Calculations on Cd2SbBr in I-42d with r²SCAN+rVV10 yield an in-plane electron effective mass m*_ab of 0.12 m0 and a m_e* along c of 0.11 m0.
With r²SCAN+U, we obtain for BaCd2CoF8 in P2/m a m_e* along b of 0.49 m0, a conduction-band effective mass at 6° from [101] of 0.52 m0 and a conduction-band effective mass at 2° from [10−1] of 0.56 m0.
Calculations on BaSrMgTe3 in Pnma with r²SCAN+rVV10 yield a m_e* along b of 0.28 m0, an electron effective mass along a of 0.44 m0 and a m_e* along c of 0.67 m0.
Calculations on CsRbGeOSe2 in #2 with r²SCAN+rVV10 yield a conduction-band effective mass at 21° from [01−1] of 0.25 m0, a conduction-band effective mass at 15° from [10−1] of 0.53 m0 and a conduction-band effective mass at 6° from [111] of 0.68 m0.
Calculations on Mg2ZnMoN4 in #121 with r2SCAN meta-GGA yield an in-plane electron effective mass m*_ab of 0.40 m0 and a m_e* along c of 2.7 m0.
Calculations on barium zirconium sulfide in #9 with r²SCAN+rVV10 yield an effective mass of electrons at an angle of 13° to the normal of the ab plane of 0.24 m0, a m_e* along b of 0.34 m0 and an electron mass 13° off the a-axis of 0.61 m0.
Calculations on Rb2CaEuP2 in #115 with r²SCAN+rVV10 yield an in-plane electron effective mass m*_ab of 0.40 m0 and a m_e* along c of 0.64 m0.
Calculations on Bi25GaO39 in P1 with r2SCAN meta-GGA yield a conduction-band effective mass at 10° from [1−1−1] of 0.78 m0, an effective electron mass at 20° to the a* axis of 1.0 m0 and a conduction-band effective mass at 27° from [01−1] of 1.1 m0.